Calculated properties

Formula & Space group & System & Theory & Remark & Result \\
\hline
cubic Ir & Fm-3m & Si at a substitutional site (Si$_{Ir}$) & PBEsol + defect scattering theory & - & specific residual resistivity (dilute limit) 3.95 μΩ cm per at.% \\
orthorhombic TiSi & Pnma & (110) face, outer planes as cut: Si/Si/Ti/Ti at depths of 0.0/0.3/0.7/1.2 Å, axes: 6.5 × 3.6 × 5.0 Å & RPBE//rev-vdW-DF2 & not checked against measurements & specific surface energy (at mid-range chemical potentials) 1.73 J m-2 \\
rutile phase of TiO$_2$ & - & (101) film at +2% biaxial strain, space group P1, the ideal rutile cell's axes & DFT (LDA) & the same calculation in PBEsol on the r2SCAN+rVV10 structure missed its lab check; its symmetry isn't settled & optical dielectric constant along the a axis 7.13; ε^∞_bb 7.20; clamped-ion dielectric constant in the c direction 8.88 \\
gaseous B(OSiMe3)3 & - & - & PBE0-D3(BJ) & - & dipole moment 0.01 D; HOMO level -8.01 eV; theoretical E$_{LUMO}$ − E$_{HOMO}$ 7.66 eV; vibrational zero-point energy 925.7 kJ/mol; standard-state entropy at 298 K 721 J/(mol K); calculated harmonic wavenumber of the strongest IR absorption band 1385 cm^-1 \\